Q: What does r²SCAN+rVV10 with HSE06 band edges give for trigonal La2O3(0001) with a trigonal Rb2PtC2(11-20) overlayer, coincidence cell 3?
A: The valence band offset (film relative to the substrate) is 2.12 eV and the conduction band offset (film relative to the substrate) is -1.66 eV.

Q: What does r²SCAN+rVV10 give for rhombohedral Sn3Te4 (R-3m)?
A: The volume per atom is 31.9 Å^3/atom.

Task: estimate the HSE06 with spin–orbit coupling result for In0.125Al0.1875Ga0.6875Sb/InAs on InAs(110).
Answer: conduction band offset (second layer relative to the first layer) -1.07 eV, valence band offset (first layer relative to the second layer) 0.617 eV, theoretical bandgap of the first layer 0.749 eV and theoretical bandgap of the second layer 0.300 eV

Task: estimate the r²SCAN+rVV10 result for cubic BaO(100) covered by tetragonal Ba4Sb2O(001).
Answer: ideal work of separation 0.492 J/m², shortest interfacial contact distance 2.56 Å and interface dipole potential step ΔV 1.94 eV

Q: What does HSE06 with spin–orbit coupling give for the GaN/AlxGa1−xN (x = 0.3125) heterojunction, coherently strained to (10−10)-oriented Al0.5Ga0.5N?
A: The conduction band offset (second layer relative to the first layer) is 0.315 eV, the theoretical bandgap of the first layer is 3.38 eV and the theoretical bandgap of the second layer is 3.97 eV.

Q: What does r²SCAN+rVV10 give for monoclinic Ag2SiS3(001) covered by cubic LaSe(100)?
A: The shortest interfacial contact distance is 2.83 Å and the interface dipole potential step ΔV is -1.17 eV.

Q: What does r²SCAN+rVV10 with HSE06 band edges give for the 2D heterostructure WTe2/In2Se3-oct (remark: unreliable, as it has next to no gap; this method failed a lab check: barrier for holes)?
A: The valence band offset (bottom layer relative to the top layer) is -1.42 eV.

Q: What does r²SCAN+rVV10 with HSE06 band edges give for tetragonal MoSi2(001)/orthorhombic CaSO4(010) (remark: this method failed a lab check: a barrier's change between two metals on one substrate)?
A: The Schottky barrier Φ_n is 3.19 eV and the Schottky barrier Φ_p is 5.02 eV.

Q: What does r²SCAN+rVV10 with HSE06 band edges give for Fd-3m MgAl2O4(110) on Pnma CaSnO3(001)?
A: The valence band offset (film relative to the substrate) is -0.108 eV and the conduction band offset (film relative to the substrate) is 2.95 eV.

Q: What does r²SCAN+rVV10 give for normal spinel MgIn2S4(100) covered by cubic MgAu(100) (remark: this method failed a lab check: work of separation)?
A: The ideal work of separation is 1.42 J/m².

Task: estimate the r²SCAN+rVV10 with HSE06 band edges result for tetragonal Mo2B(001)/tetragonal SnO(001) (remark: this method failed a lab check: a barrier's change between two metals on one substrate).
Answer: Schottky barrier Φ_n -0.305 eV and Schottky barrier Φ_p 0.548 eV

Task: estimate the r²SCAN+rVV10 result for rhombohedral Ca2PI(10-14) covered by rock-salt NbN(100).
Answer: shortest interfacial contact distance 2.47 Å and interface dipole potential step ΔV 0.361 eV

Q: What does r²SCAN+rVV10 with HSE06 band edges give for P-6m2 WN(0001) on I-42d CuGaS2(110) (remark: this method failed a lab check: a barrier's change between two metals on one substrate)?
A: The Schottky barrier Φ_n is 0.506 eV and the Schottky barrier Φ_p is 1.68 eV.

Task: estimate the r²SCAN+rVV10 result for orthorhombic PbO(100) covered by hexagonal WN(0001) (remark: this method failed a lab check: work of separation).
Answer: ideal work of separation 1.22 J/m²

Q: What does r²SCAN+rVV10 with HSE06 band edges give for rhombohedral RbHoO2(0001) with an orthorhombic GeS(100) overlayer (remark: 4f levels left out)?
A: The valence band offset (film relative to the substrate) is -0.589 eV and the conduction band offset (film relative to the substrate) is -3.96 eV.

Q: What does r²SCAN+rVV10 give for tetragonal CdZnTe2(100) [zincblende (110)] covered by wurtzite-stannite Cu2MgSiS4(010)?
A: The ideal work of separation is 0.491 J/m², the shortest interfacial contact distance is 2.63 Å and the interface dipole potential step ΔV is -0.00388 eV.

Task: estimate the DD-r²SCANH with spin-orbit coupling result for tetragonal CuN3 (I41/amd).
Answer: theoretical band gap 2.11 eV
In the lab, CuN3 (I41/a) shows a band gap of 4.17 eV.

Q: What does r²SCAN+rVV10 with HSE06 band edges give for cubic Ba2MgWO6(111) with a foordite SnNb2O6(100) overlayer?
A: The valence band offset (film relative to the substrate) is 1.41 eV and the conduction band offset (film relative to the substrate) is -0.398 eV.

Q: What does r²SCAN+rVV10 give for cubic pyrochlore Ca2Nb2O7(110) covered by orthorhombic Sc2S3(001)?
A: The ideal work of separation is 0.743 J/m², the shortest interfacial contact distance is 2.16 Å and the interface dipole potential step ΔV is 0.850 eV.

Task: estimate the DFT (r2SCAN) result for the a-Al0.9Tm0.1O1.5/4H-SiC interface (remark: a learned potential made the glass).
Answer: ρ (insulator) 3.65 g/cm^3 and insulator's high-frequency relative permittivity ε_∞ 2.75

Task: estimate the DFT (r2SCAN) result for CsCl-type CaCd.
Answer: shear elastic modulus 20 GPa and Young's modulus 50 GPa

Q: What does hybrid DFT (HSE06) give for anti-K2NiF4-type Ca4As2O?
A: The theoretical minimum direct band gap is 2.20 eV and the theoretical band gap with SOC is 1.86 eV.

Q: What does r²SCAN+rVV10 with HSE06 band edges give for the corundum-structured In2O3(01−12)/Cu(001) interface?
A: The Schottky barrier Φ_n is 0.00270 eV.

Q: What does r²SCAN+rVV10 give for cubic Si(111) covered by β-ZrMo2O8(20-1), coincidence cell 2?
A: The ideal work of separation is 2.28 J/m², the shortest interfacial contact distance is 1.65 Å and the interface dipole potential step ΔV is 1.05 eV.